| Compound | Symmetry | Method | Real part of the dielectric function at 633 nm | ε_2 at 633 nm |
|---|---|---|---|---|
| MgTiAl2 | P4/mmm | r2SCAN | 4.3 | 21 |
| RuB | P63/mmc | r2SCAN | 17 | 9.8 |
| VMoRu2 | P4/mmm | r2SCAN | -1.2 | 41 |
| tetragonal CuSn3Sr | I4mm, #107 | r2SCAN | 0.08 | 25 |
| tetragonal InMgY2 | P4/mmm, #123 | r2SCAN | -2.3 | 23 |
| tetragonal Ga4HfNb2 | I4/mmm, #139 | r2SCAN | 3.3 | 19 |
| CrGa4 | Im-3m | r2SCAN | 21 | 15 |
| ScCu3Zn2 | P63/mmc | r2SCAN | -10 | 12 |
| orthorhombic In2Mg | Cmcm, #63 | r2SCAN | -41 | 16 |
| orthorhombic CdNiZr | Cmcm, #63 | r2SCAN | -0.16 | 28 |
| tetragonal CuPdSi2Zr | I-4m2, #119 | r2SCAN | 5.9 | 21 |
| orthorhombic AlRhRuSc | Pmmm, #47 | r2SCAN | 7.0 | 15 |
| orthorhombic InLa3Te2 | Immm, #71 | r2SCAN+rVV10 | 0.71 | 8.9 |
| Zn3Al | Pmmm | r2SCAN | -27 | 8.8 |
| orthorhombic Al2La8Mg | Immm, #71 | r2SCAN | -12 | 25 |
| tetragonal Hf2NNiZn | P4/nmm, #129 | r2SCAN | -2.3 | 19 |